Simulation summary

| Formula | Symmetry | Case | Functional | Result |
|---|---|---|---|---|
| SnGe$_9$ | P2$_1$ | - | the study of doping limits (r²SCAN+rVV10, against HSE06's band edges) | p-type doping limit above the VBM -1.60 eV; n-type doping limit below the conduction band minimum -0.58 eV |
| HfCs$_2$SBr$_4$(100) slab | P4/mmm | against: water | band alignment in G0W0 (on r²SCAN's bands) | G0W0 driving force for photocatalytic hydrogen evolution at pH 7 2.46 eV; OER overpotential χ(O₂) supplied by the G₀W₀ valence band edge at pH 7 0.58 eV; min(HER margin, OER margin) at pH = 7 (G0W0, lowest-energy facet) 0.58 eV |
| V$_3$CoO$_9$ | C2/c | - | HSE06 | theoretical minimum direct band gap 3.16 eV |
| AcOI | P4/nmm | - | r²SCAN+rVV10 | density ρ 7.36 g/cc; energy above the lowest-energy combination of other phases -191 meV atom⁻¹; atomisation energy per atom 5.82 eV atom⁻¹ |